Q: What does GW (G₀W₀@PBE) give for LaYO3 (P3m1) (-1.2% biaxial strain in the (0001) plane)?
A: The calculated band gap is 5.90 eV.

Task: estimate the DFT (PBE) result for NbBGe2 (R3m).
Answer: energy of formation 0.14 eV/atom

Task: estimate the WC result for HfMoN (P3m1) (on the lattice of HfMoC).
Answer: density of states within about 0.2 eV of the Fermi level 0.347 states/eV per atom and mean Fermi velocity 5.581 10⁵ m/s

Q: What does CHGNet 0.3.0+D3(BJ) (machine-learned potential) give for GaS (P-6m2) (remark: without LO-TO splitting)?
A: The top optical phonon is 298 cm-1.
Experiment gives GaS (β, P63/mmc) a highest zone-centre phonon of 360.7 cm⁻¹ (293 K, A1g, Raman-active modes, Raman scattering).

Task: estimate the DFT (PBEsol) result for NdFeO3 (Pm-3m) (remark: not the ground state).
Answer: lattice constant a 3.767 Å, density 7.705 g/cm³, mean distance to the nearest neighbour 2.040 Å, shortest distance from Nd to its first shell of neighbours 2.664 Å and longest distance from Nd to its first shell of neighbours 2.664 Å
In the lab, NdFeO3 (orthorhombic perovskite, Pnma) shows a density of 6.97 g/cm³ (X-ray density).

Q: What does DFT (PBE) give for Mg4Zn3O7 (R-3m) (+2.4% biaxial strain in the (0001) plane)?
A: The volume is 10.2 Å³/atom.

Task: estimate the SCAN result for chalcopyrite LiInS2.
Answer: mean electron mass 0.32 m_e

Task: estimate the r2SCAN meta-GGA result for Y6ScGaN8 (P2/m).
Answer: calculated smallest direct gap 0.724 eV

Task: estimate the DFT-LDA result for GaAl2B3N6 (P3m1).
Answer: calculated smallest direct gap 3.732 eV

Q: What does HSE06@PBE give for Li2NbBiO6 (R-3)?
A: The calculated band gap is 2.55 eV.

Q: What does DFT (PBE) give for InAlO3 (C2/m) (at 4 GPa)?
A: The longest distance from Al to its first shell of neighbours is 1.805 Å and the change in volume is -2.676 %.

Q: What does DFT (PBEsol) give for CsCl-type AlRu (on the lattice of TiRu) (remark: without LO-TO splitting)?
A: The top optical phonon is 281 cm-1.